Computed values

compound	space group	case	method	remark	result
ErCoIn5	P4/mmm	(112) surface, no spin	DFT (r2SCAN)	-	surface energy per unit area 0.88 J m⁻²
Ba<sub>2</sub>NNbO<sub>3</sub>	#63	-	DFT (r2SCAN)	-	average volume per atom 16.3 Å^3/atom
Ga<sub>2</sub>MgN<sub>4</sub>Sn	#82	-	hybrid DFT (HSE06)	-	computed electronic band gap 2.39 eV
full-Heusler GeRu<sub>2</sub>Ti	-	-	r2SCAN+DMFT at 600 K with a fixed double counting	-	DMFT magnetic-ion character of the band-edge states (lesser of the two edge values, 0 if there is no gap or a broad band defines it) 0.00 %
Ge<sub>7</sub>Pd<sub>12</sub>Y<sub>2</sub>	#147	(10-10) facet	DFT (r2SCAN)	-	surface energy per unit area 1.28 J m⁻²
BeC<sub>2</sub>Nb<sub>4</sub>	#63	-	DFT (r2SCAN)	-	magnetic moment per atom 0.00 μ_B/atom
Hf2Co	I4/mcm	(332) surface	DFT (r2SCAN)	-	work function φ 3.92 eV
ordered Ga<sub>0.2</sub>Al<sub>0.8</sub>Sb	#44	-	the RPA on a reaction (on r2SCAN's orbitals)	-	RPA reaction energy for loss of solid Sb 0.44 eV per Sb atom
CaNaP	#189	-	hybrid DFT (HSE06)	-	computed electronic band gap 2.04 eV
C<sub>3</sub>N<sub>2</sub>Ti<sub>8</sub>	#12	(111) facet	DFT (r2SCAN)	-	work function φ 3.41 eV
CaSbO2I	Cmcm	-	derived from diffusion Monte Carlo on cohesion (with LDA's fixed nodes) and from the RPA on formation and cohesion (on r2SCAN's orbitals)	-	RPA underbinding in the cohesive energy 0.18 eV per atom
rocksalt thulium nitride	-	-	derived from G0W0@HSE06	4f levels left out	E<sub>g</sub>(G0W0) − E<sub>g</sub>(HSE06) 0.39 eV